Simulation summary

With r2SCAN+rVV10//rev-vdW-DF2, we obtain for SiBr3N(CH3)2(ads) on TaSi2(10-12) with Si termination (remark: the same calculation in rev-vdW-DF2 missed its lab check) an adsorption energy E_ads (negative = bound) of -0.81 eV and an E_form relative to CH4, NH3, SiH4, HBr and H2 gases of -1.67 eV.
Calculations on α-cristobalite SiO2(101) with 4.9 F per nm² and adsorbed H2S (coverage 0.61 per nm², intact) with RPBE-D3//r2SCAN+rVV10 (remark: not checked against measurements) yield an adsorption energy (negative if bound) of -0.22 eV.
Calculations on HfF4 adsorbed on silicon (100)-(2×1) with one OH and one H on every dimer, the OH groups lined up on the same side of the row (coverage 0.85 per nm², intact) with RPBE-D3//r2SCAN+rVV10 (remark: not checked against measurements) yield an adsorption energy (negative if bound) of -1.01 eV.
With rev-vdW-DF2//r2SCAN+rVV10, we obtain for SF4 adsorbed on hydroxylated α-Al2O3(0001), with 15.3 bridging OH per nm² (coverage 0.73 per nm², intact) (remark: not checked against measurements) an adsorption energy (negative if bound) of -0.74 eV.
With r2SCAN+rVV10, we obtain for AlCl3 adsorbed on germanium (100)-(2×1) terminated with one Cl per dimer atom (coverage 0.78 per nm², intact) (remark: not checked against measurements; counts from the monomer, though the vapour can be largely dimers) an adsorption energy (negative if bound) of -0.83 eV.
Calculations on the H2 adsorbate on the Al/Sc-terminated Al3Sc(111) facet with RPBE//rev-vdW-DF2 (remark: the same calculation in rev-vdW-DF2 missed its lab check) yield an adsorption energy E_ads (negative = bound) of -0.09 eV.
With RPBE-D3//r2SCAN+rVV10, we obtain for Si(OEt)4 adsorbed on β-Si3N4(0001) with 6.0 F and 6.0 NH per nm² (coverage 0.67 per nm², intact) (remark: not checked against measurements) an adsorption energy (negative if bound) of -0.73 eV.
Calculations on Ti(OiPr)4 adsorbed on fluorinated monoclinic HfO2(-111), with 18.3 F per nm² (coverage 0.57 per nm², intact) with RPBE-D3//r2SCAN+rVV10 (remark: not checked against measurements; the surface is metastable, as it has a lower form; a bond of the surface opens) yield an adsorption energy (negative if bound) of -1.73 eV.
With rev-vdW-DF2, we obtain for CH3C(CH2)CH3 adsorbed on Si-terminated hexagonal MoSi2(10-11) (remark: this method missed its lab check) an adsorption energy E_ads (negative = bound) of -1.33 eV and a formation energy relative to CH4(g) and H2(g) of 1.97 eV.
Calculations on TiCl4 adsorbed on bare RuO2(110) (coverage 0.85 per nm², intact) with rev-vdW-DF2 (remark: the same calculation in r2SCAN+rVV10 missed its lab check; at best metastable, as a reacted form is lower in r2SCAN+rVV10) yield an adsorption energy (negative if bound) of -1.26 eV.
With r2SCAN+rVV10, we obtain for SiMe2Cl2 adsorbed on bare Cu(111) (coverage 1.14 per nm², intact) (remark: this method missed its lab check; at best metastable, as a reacted form is lower in r2SCAN+rVV10) an adsorption energy (negative if bound) of -0.55 eV.
With RPBE-D3//r2SCAN+rVV10, we obtain for Pt(MeCp)Me3 adsorbed on bare bixbyite In2O3(111) (coverage 0.56 per nm², intact) (remark: not checked against measurements) an adsorption energy (negative if bound) of -0.96 eV.